First-principles data

crystal & symmetry & theory & result \\
\hline
Cd(0001) contact to ML WS₂ & - & r2SCAN+rVV10 & unrelaxed work of separation 0.451 J/m²; spacing 3.22 Å; work function of the contact 3.83 eV; change of vacuum level on adding the sheet 0.336 eV \\
rhombohedral Sn₂InON₃ & R3̄m & DFT-r2SCAN & bulk modulus 173 GPa \\